DFT results

ordered Hf0.5Ti0.5Ga in #123 by DFT-PBEsol → D(E) averaged from about 0.2 eV below to about 0.2 eV above EF 0.653 states/eV per atom, average vF 4.869 10⁵ m/s, orientationally averaged unscreened plasma frequency 5.409 eV, intraband plasma frequency ωp (E ∥ ab) 5.733 eV, c-axis unscreened plasma energy 4.694 eV, direction-averaged ρλ 9.282 10⁻¹⁶ Ω m²
Mn5Ru in Cmmm by vdW-DF (remark: doubtful: the run may have ended in a false, metastable or unconverged electronic or spin state) → D(E) averaged from about 0.2 eV below to about 0.2 eV above EF 1.627 states/eV per atom, electron spin polarization in an energy window around EF 3.90 %, maximum site-projected spin moment 0.111 Bohr magnetons
GeTe2 in I4/mmm by hybrid DFT (HSE06) (remark: doubtful) → D(E) averaged from about 0.2 eV below to about 0.2 eV above EF 0.307 states/eV per atom
Bi1 Cu3 S4 in #121, on the lattice of Cu3SbS4 by DFT (r2SCAN) → D(E) averaged from about 0.2 eV below to about 0.2 eV above EF 0.553 states/eV per atom
YB2C2 in P4/mbm by DFT-PBEsol → D(E) averaged from about 0.2 eV below to about 0.2 eV above EF 0.176 states/eV per atom
AgCu3 in Pmmm by DFT (LDA) → D(E) averaged from about 0.2 eV below to about 0.2 eV above EF 0.295 states/eV per atom
B19 WIr in #51, +1.5% biaxial strain in the (100) plane by hybrid DFT (HSE06) → D(E) averaged from about 0.2 eV below to about 0.2 eV above EF 0.501 states/eV per atom, average vF 6.180 10⁵ m/s, E_strained − E_unstrained 14.20 meV atom⁻¹, average in-plane stress (tensile positive) 9.611 GPa
Ti1 V1 Zr2 in #216 by DFT-PBEsol → D(E) averaged from about 0.2 eV below to about 0.2 eV above EF 1.712 states/eV per atom, average vF 3.012 10⁵ m/s, electron spin polarization in an energy window around EF -7.67 %, maximum site-projected spin moment 1.517 Bohr magnetons